Calculations on K3SmNb2O8 (P-3m1, No. 164) with hybrid DFT (HSE06) (remark: 4f levels left out) yield a theoretical band gap of 5.89 eV. Calculations on K4Au2IBr (P2/m) with hybrid DFT (HSE06) yield a theoretical band gap of 3.17 eV. Calculations on Ca6As2NS (P21/c) with hybrid DFT (HSE06) yield a theoretical band gap of 0.00 eV. With hybrid DFT (HSE06), we obtain for Na2YPuO6 (R3, No. 146) a theoretical band gap of 3.28 eV. Calculations on BaAgScSeS2 (Cmcm, No. 63) with hybrid DFT (HSE06) yield a theoretical band gap of 1.96 eV. Calculations on CaGaSbO5 (C2/c, No. 15) with hybrid DFT (HSE06) yield a theoretical band gap of 4.35 eV. Calculations on C15H8Cl5NO (P-1) with r²SCAN+rVV10 yield a theoretical band gap of 3.03 eV. Calculations on CsNa(ClO3)2 (C2/c, No. 15) with hybrid DFT (HSE06) yield a theoretical band gap of 7.01 eV. With r²SCAN+U, we obtain for Rb2AcPuO6 (Fm-3m, No. 225) a theoretical band gap of 2.15 eV. Calculations on Mo6RuGa (Pm-3, No. 200) with DFT (r2SCAN) yield a theoretical band gap of 0.00 eV. Calculations on Y2Ta4Ga3N3 (C2/c) with DFT (r2SCAN) yield a theoretical band gap of 0.00 eV. Calculations on NbFe4Ir (F-43m, No. 216) with hybrid DFT (HSE06) yield a theoretical band gap of 0.00 eV. Calculations on CsCoBr4 (I4_122, No. 98) with hybrid DFT (HSE06) yield a theoretical band gap of 2.28 eV. Calculations on CeTcMnSi2 (I-4m2, No. 119) with DFT (r2SCAN) yield a theoretical band gap of 0.00 eV. With hybrid DFT (HSE06), we obtain for CrO(AsO4) (P21/c) a theoretical band gap of 3.06 eV. Calculations on BaPtUO6 (P-31c, No. 163) with hybrid DFT (HSE06) yield a theoretical band gap of 3.03 eV.